BeAg₂SiS₄ (I4̄), lithium on the beryllium site by r2SCAN with HSE06 band edges -> no. of unpaired electrons for defect charge 0 1, no. of unpaired electrons for defect charge -1 0.00
TaCoSr₂O₆ (Fm3̄m), strontium antisite on the tantalum site by r2SCAN with HSE06 band edges (remark: further charges may be stable) -> no. of unpaired electrons for defect charge 0 1, no. of unpaired electrons for defect charge -1 2, no. of unpaired electrons for defect charge -2 1, no. of unpaired electrons for defect charge -3 0.00